| Crystal | Case | Method | Remark | Result |
|---|---|---|---|---|
| Pca2_1 HfO2 (101) slab in vacuum (8 cation layers) | polar axis c, with 1 × (3 O replaced by 2 N) on each face per 36 Å² cell, faces named by its polarization as cut | r2SCAN+rVV10 | not checked against measurements; the film left that phase as it relaxed, and what it became depends on the search | ⟨q_Bader⟩ of cations in cation layer 1 (numbered from the surface that P points to) 2.45 e; ⟨q_Bader⟩ of cations in cation layer 2 (numbered from the surface that P points to) 2.57 e; ⟨q_Bader⟩ of cations in cation layer 3 (numbered from the surface that P points to) 2.63 e; ⟨q_Bader⟩ of cations in cation layer 4 (numbered from the surface that P points to) 2.66 e; ⟨q_Bader⟩ of cations in cation layer 5 (numbered from the surface that P points to) 2.66 e; ⟨q_Bader⟩ of cations in cation layer 6 (numbered from the surface that P points to) 2.63 e |
| unsupported 5-cation-layer Hf0.5Zr0.5O2 (111) slab cleaved from the centrosymmetric orthorhombic Pbcn phase | +3% equibiaxial strain, adsorbate-free, plane-by-plane Hf/Zr alternation, hkl relative to a 4.9 × 5.7 × 5.2 Å cell | r2SCAN+rVV10 | not checked against measurements; it may have no barrier to the lower form; only metastable | ⟨q_Bader⟩ of cations in cation layer 1 (numbered from the surface that P points to) 2.62 e; ⟨q_Bader⟩ of cations in cation layer 2 (numbered from the surface that P points to) 2.68 e; ⟨q_Bader⟩ of cations in cation layer 3 (numbered from the surface that P points to) 2.68 e; ⟨q_Bader⟩ of cations in cation layer 4 (numbered from the surface that P points to) 2.68 e; ⟨q_Bader⟩ of cations in cation layer 5 (numbered from the surface that P points to) 2.62 e |